Relaxed structures from a DFT study of Si on Hf's site near the interface of orthorhombic Hf0.5Zr0.5O2(100) on amorphous SiO2

They can include metastable forms and reference structures, such as a clean host or a free molecule. Learned potentials proposed many of the starting structures, and made any amorphous part.

A periodic cell (Hf24O174Si38Zr25), relaxed in HSE06:
261
Lattice="11.3069 0 0 0.0483 11.343 0 0 0 25.8547" pbc="T T T"
O 9.709 8.008 0.026
O 11.203 10.269 0.085
O 6.769 1.084 0.213
O 2.894 6.019 0.173
O 9.332 1.893 0.262
O 0.36 6.808 0.326
O 4.954 7.685 0.252
O 7.28 8.881 0.266
O 4.935 4.18 0.393
O 2.457 10.931 0.369
Zr 9.128 4.129 0.924
Zr 2.401 1.854 0.954
Hf 1.104 5.005 0.967
Hf 3.558 9.3 1.065
Zr 11.301 8.607 1.237
Hf 5.924 2.803 1.331
Zr 4.659 5.867 1.313
Zr 6.832 10.702 1.312
Hf 8.247 7.422 1.399
Hf 10.469 0.629 1.45
O 4.234 1.645 1.769
O 10.934 3.732 1.842
O 6.607 6.253 1.841
O 8.775 10.809 1.806
O 1.87 8.464 1.905
O 7.691 3.332 2.301
O 5.309 10.103 2.419
O 0.938 1.109 2.458
O 2.047 3.417 2.484
O 8.919 5.638 2.581
O 9.895 7.976 2.582
O 3.217 5.584 2.667
O 4.161 7.936 2.691
O 11.01 10.261 2.718
O 6.431 1.063 2.825
O 0.724 6.194 2.924
O 5.323 4.086 2.989
O 7.486 8.745 2.961
O 2.994 10.747 2.994
O 9.814 1.682 3.104
Zr 4.524 0.513 3.571
Zr 0.281 2.887 3.636
Zr 7.086 5.174 3.622
Zr 2.437 7.324 3.63
Zr 9.231 9.747 3.762
Hf 7.975 1.868 3.998
Hf 3.506 4.058 4.027
Hf 10.321 6.334 4.032
Hf 5.675 8.644 4.006
Hf 1.245 10.909 3.991
O 3.518 1.991 4.475
O 5.85 6.572 4.491
O 1.293 8.836 4.519
O 10.445 4.317 4.552
O 8.062 11.18 4.598
O 7.624 3.665 4.786
O 0.559 1.311 5.029
O 2.888 5.774 5.122
O 9.615 8.144 5.063
O 5.127 10.473 5.054
O 8.516 5.907 5.231
O 1.751 3.551 5.265
O 3.989 8.127 5.289
O 10.731 10.417 5.279
O 6.283 1.676 5.665
O 9.244 2.046 5.731
O 0.298 6.591 5.679
O 7.002 8.88 5.669
O 2.523 11.124 5.696
O 4.91 4.116 5.785
Zr 2.357 1.804 6.304
Zr 9.045 4.072 6.26
Zr 4.607 6.362 6.305
Zr 0.1 8.653 6.268
Zr 6.842 11.091 6.365
Hf 10.367 0.654 6.606
Hf 1.36 5.13 6.649
Hf 8.108 7.476 6.577
Hf 3.673 9.71 6.622
Si 5.64 2.939 6.784
O 6.434 6.32 7.118
O 4.286 1.877 7.181
O 10.958 4.016 7.172
O 1.941 8.631 7.159
O 8.687 10.878 7.216
O 7.264 3.453 7.375
O 0.814 1.152 7.579
O 9.897 7.928 7.632
O 3.152 5.665 7.676
O 5.408 10.24 7.663
O 11.038 10.217 7.831
O 2.008 3.38 7.939
O 8.747 5.586 7.852
O 4.272 7.989 7.867
O 6.573 1.028 8.146
O 5.192 3.88 8.332
O 0.762 6.284 8.33
O 7.541 8.591 8.342
O 3.079 10.945 8.33
O 9.721 1.861 8.396
Zr 6.896 5.159 8.836
Zr 0.18 2.901 8.927
Zr 2.504 7.425 8.874
Zr 9.246 9.725 8.883
Zr 4.769 0.637 9.014
Hf 1.233 10.826 9.14
Hf 10.194 6.39 9.164
Hf 5.72 8.695 9.283
Hf 7.939 1.847 9.396
Hf 3.415 4.02 9.358
O 5.698 6.578 9.65
O 1.246 8.781 9.658
O 10.345 4.357 9.847
O 3.556 1.976 10.023
O 0.645 1.22 10.077
O 8.379 11.265 10.057
O 2.737 5.817 10.247
O 9.611 8.144 10.22
O 7.346 3.664 10.294
O 5.168 10.452 10.269
O 8.406 5.957 10.384
O 10.744 10.37 10.369
O 3.904 8.187 10.535
O 1.615 3.539 10.621
O 6.206 1.426 10.72
O 7.027 8.955 10.944
O 4.71 4.3 11.015
O 11.326 6.559 10.985
O 2.29 10.852 11.1
O 9.155 2.2 11.188
Zr 4.466 6.394 11.426
Zr 0.131 8.656 11.435
Zr 2.164 1.544 11.512
Zr 9.036 4.266 11.47
Hf 9.957 0.384 11.684
Hf 1.223 5.263 11.84
Hf 8.24 7.543 11.811
Zr 6.73 10.931 11.753
Hf 5.884 3.02 12.14
O 6.388 6.393 12.134
O 1.821 8.241 12.281
Hf 3.352 9.493 12.301
O 10.854 3.994 12.511
O 0.261 1.479 12.589
O 8.439 11.122 12.654
O 3.006 5.812 12.812
O 9.89 8.175 12.87
O 10.955 10.319 12.945
O 3.447 0.998 12.978
O 8.778 5.799 12.974
O 5.144 10.394 13.113
O 6.058 1.267 13.207
O 7.432 3.823 13.201
O 4.618 7.749 13.156
O 1.872 3.275 13.268
Si 0.261 2.863 13.401
Si 6.109 7.256 13.546
O 7.29 8.303 13.505
O 4.503 3.423 13.564
Si 4.752 0.504 13.815
O 0.801 5.864 13.752
Si 10.327 9.263 14.017
Si 7.804 5.165 14.126
O 2.696 9.863 14.162
Si 2.276 6.133 14.301
Si 3.137 3.511 14.381
O 6.483 6.038 14.589
O 0.301 8.713 14.814
O 11.023 2.66 14.858
O 9.199 9.576 15.133
O 2.88 4.896 15.159
O 2.534 7.447 15.177
Si 1.869 8.931 15.17
O 4.701 0.653 15.44
O 2.837 2.365 15.485
O 8.67 4.984 15.474
O 0.338 0.284 15.991
Si 11.041 1.759 16.196
Si 4.062 1.829 16.387
O 5.035 3.133 16.55
O 9.506 7.337 16.46
O 9.487 1.577 16.595
Si 9.213 8.926 16.631
Si 9.381 5.752 16.724
O 1.781 9.549 16.685
O 10.773 4.993 17.054
Si 0.543 10.482 17.15
O 0.519 2.626 17.311
O 7.469 3.045 17.343
O 7.793 9.133 17.436
O 10.453 9.662 17.391
Si 6.011 3.557 17.767
O 3.624 1.405 17.892
Si 8.681 2.147 17.867
Si 11.058 3.798 18.124
O 8.595 5.546 18.103
O 6.066 5.132 18.166
O 0.851 11.311 18.509
O 8.087 0.906 18.693
O 9.715 3.076 18.709
Si 7.082 8.896 18.903
Si 7.311 5.787 19.013
O 5.528 2.724 19.061
O 5.472 9.051 19.196
O 0.632 4.323 19.344
O 7.3 7.358 19.297
Si 4.214 1.838 19.358
O 1.261 6.886 19.688
O 7.803 9.928 19.916
Si 8.45 0.035 19.997
Si 0.318 10.932 19.988
O 4.656 0.515 20.143
O 0.571 9.36 20.078
O 10.071 11.219 20.121
O 3.273 2.654 20.409
O 7.447 5.042 20.432
Si 1.149 5.424 20.374
O 3.096 8.686 20.4
Si 1.558 8.215 20.569
Si 4.696 8.78 20.616
O 2.626 5.089 20.901
O 0.988 0.423 21.151
O 5.068 4.343 21.245
O 7.972 0.86 21.274
Si 3.55 3.902 21.439
O 5.215 7.445 21.375
Si 4.661 0.153 21.724
Si 6.576 4.599 21.716
O 0.194 5.516 21.683
O 5.044 9.929 21.706
O 1.09 7.931 22.095
O 7.218 3.235 22.274
O 3.246 0.41 22.399
Si 7.226 1.638 22.438
O 5.729 1.047 22.538
Si 1.674 0.641 22.582
O 6.51 5.761 22.846
Si 0.472 6.624 22.841
Si 5.487 7.019 22.916
O 3.324 3.679 23.031
O 1.372 2.118 23.173
O 4.112 6.684 23.677
O 10.424 6.795 23.695
O 1.206 10.911 23.692
O 8.065 1.349 23.795
O 6.193 8.216 23.776
O 1.635 6.222 23.869
Si 2.481 2.852 24.143
Si 2.845 6.952 24.678
O 3.298 1.751 24.975
O 2.679 8.479 25.172
Si 7.946 1.905 25.281
Si 10.216 6.467 25.284
Si 5.896 8.701 25.271
Si 1.139 11.097 25.28
O 1.865 3.587 25.511
O 10.713 4.827 25.529
O 7.469 3.415 25.575
O 5.228 10.126 25.654
O 0.593 1.223 25.791
O 8.668 5.922 25.827

A periodic cell (Hf24O174Si38Zr25, charge -1, net moment 1 μB), relaxed in HSE06:
261
Lattice="11.3069 0 0 0.0483 11.343 0 0 0 25.8547" pbc="T T T"
O 9.697 7.985 0.028
O 6.738 1.073 0.12
O 11.211 10.247 0.052
O 2.884 6.007 0.164
O 9.314 1.873 0.267
O 0.357 6.786 0.323
O 4.941 7.659 0.254
O 7.264 8.842 0.277
O 4.92 4.168 0.402
O 2.456 10.936 0.391
Zr 9.115 4.121 0.945
Zr 2.417 1.822 0.981
Hf 1.101 4.983 0.974
Hf 3.566 9.334 1.136
Zr 11.305 8.592 1.216
Hf 5.92 2.792 1.331
Zr 4.65 5.86 1.317
Zr 6.843 10.719 1.27
Hf 10.46 0.602 1.445
Hf 8.236 7.396 1.422
O 8.796 10.729 1.742
O 4.253 1.631 1.795
O 10.914 3.706 1.831
O 6.592 6.216 1.867
O 1.867 8.456 1.909
O 0.938 1.084 2.447
O 7.67 3.339 2.357
O 5.364 10.089 2.436
O 2.01 3.401 2.459
O 3.191 5.572 2.649
O 8.903 5.608 2.585
O 9.924 7.925 2.573
O 6.514 1.027 2.668
O 4.159 7.912 2.69
O 11.037 10.233 2.693
O 0.71 6.146 2.935
O 5.287 4.032 3.024
O 7.509 8.646 3.003
O 3.047 10.723 3.011
O 9.787 1.641 3.091
Zr 0.223 2.854 3.623
Zr 2.424 7.307 3.64
Zr 4.683 0.539 3.651
Zr 7.079 5.113 3.656
Zr 9.275 9.694 3.738
Hf 7.916 1.822 4.033
Hf 3.42 4.042 3.994
Hf 10.306 6.294 4.038
Hf 5.669 8.577 3.996
Hf 1.295 10.873 3.962
O 3.465 1.962 4.441
O 10.384 4.268 4.533
O 5.803 6.497 4.502
O 1.286 8.799 4.51
O 8.145 11.1 4.548
O 7.476 3.598 4.924
O 0.517 1.276 5.006
O 5.04 10.322 5.042
O 2.787 5.782 5.119
O 9.593 8.106 5.072
O 6.155 1.235 5.182
O 1.671 3.541 5.234
O 8.479 5.866 5.228
O 3.946 8.062 5.286
O 10.747 10.371 5.267
O 0.231 6.555 5.707
O 6.952 8.831 5.686
O 2.482 11.096 5.71
O 9.176 2.011 5.767
O 4.598 4.171 5.817
Zr 2.253 1.789 6.248
Zr 9.016 4.055 6.311
Zr 4.572 6.357 6.31
Zr 0.088 8.643 6.27
Zr 6.82 10.99 6.28
Hf 10.343 0.611 6.602
Hf 8.127 7.459 6.592
Hf 3.655 9.681 6.61
Hf 1.342 5.119 6.656
Si 5.278 3.072 6.869
O 6.42 6.237 7.125
O 4.14 1.874 7.181
O 10.916 3.986 7.171
O 1.929 8.588 7.154
O 8.679 10.817 7.171
O 0.812 1.133 7.562
O 9.91 7.986 7.647
O 5.39 10.232 7.648
O 3.129 5.66 7.704
O 8.772 5.77 7.836
O 11.051 10.219 7.824
O 1.96 3.394 7.944
O 7.843 3.483 7.937
O 4.271 7.975 7.873
O 6.564 1.051 8.043
O 5.204 3.914 8.348
O 0.754 6.284 8.336
O 3.083 10.895 8.339
O 7.532 8.575 8.351
O 9.799 1.676 8.454
Zr 0.128 2.88 8.924
Zr 7.007 5.205 8.885
Zr 2.495 7.436 8.877
Zr 9.235 9.765 8.875
Zr 4.796 0.629 8.972
Hf 1.237 10.838 9.126
Hf 10.211 6.449 9.176
Hf 7.91 1.947 9.326
Hf 5.72 8.693 9.285
Hf 3.348 4.043 9.393
O 5.705 6.597 9.688
O 1.232 8.785 9.663
O 10.329 4.381 9.837
O 3.561 1.983 10.001
O 8.341 11.266 10.043
O 0.7 1.234 10.068
O 9.603 8.184 10.241
O 5.182 10.467 10.246
O 2.712 5.849 10.27
O 8.423 5.984 10.391
O 10.748 10.404 10.356
O 7.259 3.736 10.479
O 6.2 1.46 10.642
O 1.62 3.565 10.633
O 3.896 8.207 10.552
O 4.647 4.315 11.025
O 11.317 6.588 11.013
O 7.008 8.957 10.967
O 9.168 2.24 11.134
O 2.301 10.854 11.113
Zr 4.472 6.412 11.43
Zr 0.129 8.697 11.439
Zr 2.192 1.553 11.496
Zr 9.039 4.288 11.488
Hf 9.941 0.42 11.645
Zr 6.751 10.975 11.688
Hf 8.239 7.569 11.831
Hf 1.219 5.293 11.855
Hf 5.909 3.067 12.102
O 6.391 6.384 12.16
O 1.81 8.272 12.305
Hf 3.359 9.506 12.308
O 10.864 4.013 12.517
O 0.266 1.499 12.565
O 8.443 11.156 12.639
O 2.999 5.844 12.826
O 9.892 8.202 12.886
O 10.947 10.355 12.935
O 3.459 1.022 12.982
O 8.778 5.817 12.99
O 6.075 1.293 13.139
O 5.16 10.418 13.086
O 4.626 7.757 13.175
O 1.889 3.294 13.267
O 7.451 3.82 13.255
Si 0.282 2.874 13.385
O 7.299 8.295 13.535
O 4.527 3.458 13.567
Si 6.113 7.253 13.566
Si 4.783 0.531 13.78
O 0.795 5.881 13.775
Si 10.327 9.305 14.013
Si 7.811 5.172 14.145
O 2.717 9.881 14.183
Si 2.273 6.151 14.314
Si 3.158 3.537 14.371
O 6.489 6.043 14.62
O 11.05 2.678 14.847
O 0.299 8.767 14.826
O 9.199 9.613 15.134
O 2.885 4.913 15.166
O 2.52 7.465 15.198
Si 1.873 8.956 15.178
O 4.755 0.691 15.411
O 2.865 2.386 15.479
O 8.689 5.012 15.493
O 0.357 0.307 15.99
Si 11.066 1.785 16.184
Si 4.101 1.851 16.364
O 5.064 3.161 16.545
O 9.514 7.37 16.474
O 9.511 1.61 16.579
Si 9.213 8.96 16.628
Si 9.399 5.783 16.734
O 1.782 9.568 16.701
O 10.794 5.029 17.066
Si 0.545 10.507 17.152
O 0.54 2.655 17.301
O 7.493 3.069 17.346
O 7.789 9.162 17.431
O 10.447 9.7 17.395
Si 6.034 3.583 17.763
O 3.669 1.417 17.874
Si 8.708 2.168 17.856
Si 11.081 3.822 18.12
O 8.621 5.573 18.12
O 6.089 5.157 18.161
O 0.791 0.003 18.511
O 8.126 0.914 18.669
O 9.739 3.094 18.704
Si 7.078 8.922 18.896
Si 7.327 5.814 19.015
O 5.552 2.75 19.058
O 5.467 9.062 19.192
Si 4.241 1.855 19.344
O 0.651 4.334 19.348
O 7.309 7.387 19.292
O 1.288 6.891 19.696
O 7.793 9.957 19.91
Si 8.46 0.054 19.988
O 0.587 9.368 20.042
Si 0.324 10.941 19.988
O 4.69 0.536 20.133
O 10.075 11.212 20.147
O 3.292 2.663 20.394
O 7.45 5.079 20.439
Si 1.16 5.432 20.386
O 3.097 8.706 20.425
Si 1.558 8.227 20.573
Si 4.701 8.795 20.621
O 2.627 5.085 20.926
O 1.002 0.416 21.156
O 7.973 0.905 21.242
O 5.071 4.358 21.239
Si 3.559 3.898 21.448
O 5.217 7.459 21.375
Si 4.685 0.173 21.716
Si 6.574 4.627 21.717
O 0.191 5.532 21.681
O 5.067 9.949 21.698
O 1.049 7.957 22.087
O 7.224 3.265 22.265
O 3.266 0.427 22.379
Si 7.243 1.669 22.425
O 5.751 1.066 22.533
Si 1.694 0.642 22.585
Si 0.458 6.639 22.846
O 6.498 5.778 22.853
Si 5.473 7.036 22.924
O 3.346 3.657 23.037
O 1.385 2.118 23.17
O 4.094 6.704 23.671
O 10.408 6.781 23.699
O 1.245 10.907 23.692
O 8.107 1.392 23.764
O 6.176 8.231 23.781
O 1.633 6.255 23.861
Si 2.493 2.839 24.159
Si 2.837 6.974 24.697
O 3.304 1.73 24.982
O 2.673 8.495 25.2
Si 7.945 1.906 25.266
Si 10.203 6.448 25.292
Si 5.879 8.682 25.29
Si 1.149 11.09 25.282
O 1.871 3.573 25.514
O 10.699 4.809 25.533
O 7.465 3.41 25.596
O 5.216 10.11 25.67
O 0.592 1.212 25.788
O 8.656 5.9 25.832

A periodic cell (Hf24O174Si38Zr25, charge -1, net moment 1 μB), relaxed in HSE06:
261
Lattice="11.3069 0 0 0.0483 11.343 0 0 0 25.8547" pbc="T T T"
O 9.688 7.968 0.019
O 11.169 10.231 0.045
O 2.902 5.992 0.077
O 6.721 1.081 0.204
O 4.946 7.658 0.227
O 9.294 1.882 0.271
O 0.352 6.78 0.284
O 7.261 8.878 0.292
O 2.419 10.899 0.337
O 4.901 4.133 0.396
Zr 9.119 4.118 0.94
Zr 2.353 1.808 0.955
Hf 1.135 5.034 0.997
Hf 3.519 9.261 1.064
Zr 11.274 8.573 1.217
Zr 4.643 5.847 1.275
Hf 10.424 0.585 1.422
Hf 5.877 2.764 1.376
Hf 8.215 7.401 1.402
Zr 6.785 10.726 1.351
O 4.176 1.592 1.786
O 10.943 3.721 1.834
O 6.587 6.228 1.848
O 1.846 8.319 1.822
O 8.741 10.781 1.797
O 0.872 1.061 2.419
O 7.646 3.318 2.353
O 5.264 10.037 2.421
O 2.029 3.321 2.528
O 3.057 5.55 2.5
O 8.899 5.601 2.583
O 9.875 7.938 2.576
O 4.16 7.832 2.688
O 10.988 10.218 2.68
O 6.388 1.034 2.808
O 0.671 6.159 2.922
O 2.899 10.438 2.861
O 5.254 4.135 2.968
O 7.476 8.703 2.982
O 9.778 1.662 3.087
Zr 4.303 0.339 3.537
Zr 0.214 2.858 3.626
Zr 7.081 5.141 3.647
Zr 2.402 7.328 3.615
Zr 9.231 9.711 3.756
Hf 3.401 4.129 3.921
Hf 1.235 10.901 3.947
Hf 7.94 1.839 3.997
Hf 10.291 6.307 4.048
Hf 5.663 8.585 4.011
O 5.839 6.524 4.506
O 1.288 8.812 4.496
O 10.432 4.287 4.552
O 8.069 11.146 4.575
O 3.936 2.137 4.667
O 7.528 3.625 4.881
O 0.499 1.295 5.046
O 2.857 5.769 5.042
O 5.117 10.393 5.042
O 9.606 8.124 5.073
O 1.758 3.497 5.215
O 8.491 5.881 5.229
O 3.985 8.075 5.305
O 10.75 10.395 5.257
O 6.275 1.543 5.545
O 2.633 11.16 5.564
O 4.843 4.132 5.722
O 0.279 6.573 5.679
O 6.993 8.851 5.681
O 9.191 2.018 5.754
Si 5.028 2.522 5.89
Zr 2.195 1.766 6.299
Zr 9.011 4.055 6.339
Zr 4.629 6.323 6.329
Zr 0.097 8.657 6.272
Zr 6.874 10.957 6.366
Hf 10.332 0.633 6.629
Hf 1.328 5.106 6.642
Hf 8.152 7.465 6.617
Hf 3.685 9.689 6.609
O 4.19 1.859 7.131
O 6.447 6.32 7.135
O 1.94 8.649 7.145
O 10.942 3.964 7.166
O 8.72 10.79 7.163
O 0.824 1.108 7.572
O 3.104 5.675 7.608
O 5.398 10.216 7.645
O 9.934 7.981 7.651
O 8.787 5.749 7.823
O 11.067 10.22 7.833
O 1.987 3.374 7.933
O 7.826 3.448 7.912
O 4.277 7.968 7.882
O 6.636 0.949 8.108
O 0.757 6.271 8.311
O 7.552 8.625 8.35
O 3.091 10.946 8.283
O 9.819 1.683 8.454
O 5.231 4.163 8.521
Zr 6.929 5.162 8.882
Zr 2.505 7.415 8.866
Zr 9.268 9.758 8.91
Zr 4.836 0.646 8.974
Zr 0.163 2.894 8.963
Hf 1.272 10.811 9.141
Hf 10.206 6.427 9.18
Hf 7.933 1.961 9.347
Hf 3.468 4.026 9.341
Hf 5.737 8.693 9.31
O 5.765 6.661 9.741
O 1.26 8.77 9.663
O 10.34 4.375 9.833
O 3.589 1.987 9.969
O 0.72 1.218 10.057
O 8.394 11.271 10.065
O 2.764 5.832 10.225
O 9.616 8.175 10.242
O 5.191 10.48 10.245
O 8.455 5.979 10.418
O 10.784 10.388 10.372
O 7.279 3.732 10.506
O 1.606 3.542 10.641
O 3.9 8.213 10.561
O 6.218 1.465 10.658
O 0.051 6.58 10.993
O 7.032 8.98 10.98
O 9.204 2.244 11.132
O 4.625 4.306 11.123
O 2.339 10.859 11.094
Zr 4.489 6.408 11.438
Zr 0.144 8.677 11.448
Zr 2.208 1.572 11.481
Zr 9.044 4.297 11.508
Hf 9.955 0.418 11.649
Zr 6.765 10.988 11.707
Hf 1.247 5.272 11.839
Hf 8.242 7.562 11.838
Hf 5.916 3.077 12.136
O 6.403 6.372 12.188
O 1.82 8.287 12.319
Hf 3.377 9.508 12.306
O 10.878 4.014 12.513
O 0.295 1.499 12.555
O 8.454 11.181 12.656
O 3 5.86 12.821
O 9.9 8.201 12.884
O 10.952 10.356 12.941
O 3.473 1.044 12.97
O 8.793 5.825 13.017
O 5.164 10.429 13.092
O 6.086 1.296 13.161
O 4.638 7.76 13.182
O 1.902 3.303 13.276
O 7.467 3.826 13.275
Si 0.295 2.873 13.377
O 7.305 8.299 13.541
O 4.552 3.452 13.633
Si 6.122 7.254 13.583
Si 4.783 0.543 13.787
O 0.794 5.886 13.755
Si 10.33 9.306 14.014
Si 7.822 5.178 14.165
O 2.723 9.895 14.183
Si 2.265 6.165 14.306
Si 3.163 3.549 14.392
O 6.503 6.053 14.646
O 11.03 2.668 14.826
O 0.301 8.773 14.831
O 9.197 9.608 15.132
O 2.877 4.932 15.168
O 2.517 7.476 15.193
Si 1.876 8.97 15.176
O 4.738 0.696 15.419
O 2.855 2.402 15.501
O 8.694 5.004 15.515
O 0.34 0.305 15.97
Si 11.055 1.784 16.169
Si 4.091 1.857 16.376
O 9.508 7.37 16.484
O 9.506 1.611 16.589
O 5.069 3.155 16.567
Si 9.209 8.96 16.627
Si 9.404 5.784 16.748
O 1.78 9.585 16.701
O 10.806 5.04 17.074
Si 0.533 10.516 17.141
O 0.544 2.658 17.273
O 7.498 3.064 17.384
O 7.786 9.17 17.43
O 10.443 9.7 17.394
Si 6.036 3.573 17.788
O 3.651 1.429 17.886
Si 8.723 2.169 17.878
Si 11.101 3.821 18.109
O 8.63 5.566 18.136
O 6.09 5.15 18.18
O 0.754 0.036 18.492
O 8.154 0.918 18.706
O 9.766 3.096 18.711
Si 7.08 8.922 18.894
Si 7.332 5.811 19.024
O 5.546 2.742 19.083
O 5.469 9.07 19.188
O 0.697 4.321 19.324
O 7.312 7.387 19.285
Si 4.223 1.859 19.357
O 1.297 6.891 19.676
O 7.791 9.951 19.917
Si 8.468 0.041 20.017
O 0.643 9.39 20.005
Si 0.33 10.953 19.977
O 4.643 0.525 20.137
O 10.079 11.174 20.189
O 3.29 2.676 20.417
O 7.456 5.078 20.45
Si 1.169 5.431 20.365
O 3.118 8.669 20.45
Si 1.567 8.223 20.559
Si 4.719 8.793 20.622
O 2.628 5.101 20.94
O 1.01 0.449 21.129
O 7.975 0.877 21.281
O 5.075 4.367 21.27
O 5.282 7.469 21.362
Si 3.559 3.913 21.466
O 0.167 5.529 21.637
Si 4.658 0.17 21.72
Si 6.586 4.623 21.73
O 5.065 9.952 21.704
O 1.003 7.962 22.057
O 7.232 3.256 22.272
O 3.245 0.408 22.403
Si 7.223 1.66 22.439
O 5.72 1.084 22.52
Si 1.672 0.652 22.576
Si 0.43 6.631 22.807
O 6.529 5.78 22.864
Si 5.509 7.044 22.911
O 3.333 3.673 23.055
O 1.372 2.128 23.169
O 4.108 6.706 23.612
O 10.391 6.758 23.68
O 1.178 10.909 23.658
O 8.04 1.367 23.805
O 1.627 6.236 23.793
O 6.197 8.238 23.784
Si 2.474 2.849 24.165
Si 2.836 6.955 24.616
O 3.274 1.727 24.979
O 2.667 8.474 25.118
Si 7.905 1.91 25.297
Si 10.192 6.426 25.275
Si 5.887 8.705 25.287
Si 1.103 11.068 25.251
O 1.85 3.569 25.536
O 10.685 4.8 25.536
O 7.439 3.415 25.615
O 5.202 10.119 25.672
O 0.549 1.192 25.761
O 8.64 5.894 25.827
